First-principles data

According to r²SCAN+rVV10, initially bare Ru(10-10), after adsorbing 17.4 Cl per nm² (0.92 nm² cell) (remark: a rebuilt layer, which a real surface needn't reach; its electronic state is in doubt; r2SCAN+rVV10's magnetism here may be an artefact) has a broken backbonds per supercell of 16. At the r²SCAN+rVV10 level, the Co_4 cluster on α-cristobalite SiO$_{2}$(101) (4.9 NH$_{2}$/nm²) (not reacted with the substrate) (remark: this method missed its lab check; may include a change of the surface itself; rests on an intact structure that is metastable against reacting with the surface; the surface is metastable, as it has a lower form; the flat form isn't level) shows an energy of the heaped or upright form relative to the flat-lying form of -0.52 eV. According to r²SCAN ΔSCF on r²SCAN+rVV10 geometries, a C atom (in C4H10AlO2; bonded to 3 H and O) of the adsorbed product of the step O-AlMe(OiPr)* + H2O2 → O-Al(OMe)(OiPr)* + H2O (earlier: AlMe2(OiPr) monomer binds at O-H and loses Me as CH4) on hydroxyl-covered (0001) face of alpha-Al$_{2}$O$_{3}$ bearing 15.3 bridged OH groups per square nanometre (0.73 nm⁻² coverage) (remark: its lab check passed, but had no case like this; the product may have lower forms) has an E$_{B}$(C 1s) (adsorbate-free surface E$_{vac}$ = 0, calibrated to one experimental line) of 290.24 eV. According to r²SCAN+rVV10//rev-vdW-DF2, MoO$_{2}$F$_{2}$ on Mo(110) with 10.7 preadsorbed Si atoms per nm² (simulation cell of 1.12 nm² in the surface plane) (remark: the same calculation in rev-vdW-DF2 missed its lab check on clean surfaces; the surface itself rearranges; an adsorbed state may be short-lived; it may split as it lands) has a shift in adsorption energy vs. the clean surface (positive if weaker) of 1.60 eV.